Compound, System, Theory, Remark, Initial-state Ga 1s binding energy relative to the average for gallium in the defect-free film [eV], Initial-state Ga 1s core-level binding energy shift relative to the same atom in the defect-free structure [eV]
non-crystalline Ga-Zn oxide of metal composition Ga:Zn = 5:1, "Ga atom (bonded to 5 O; 3.04 Å from the defect) at an O vacancy holding two H (charge +2; as one H on metal and a hydroxyl; the missing O was bonded to 3 Ga; nearest metals Ga at 1.6 Å, Ga at 2.6 Å, Ga at 3.0 Å, Ga at 3.3 Å and Ga at 3.3 Å)", DFT (r2SCAN), "not checked against measurements; a learned potential made the glass; without the cell's charged background, about 0.2 eV higher per unit of positive charge; with the core hole its sign may differ", -0.07, 0.08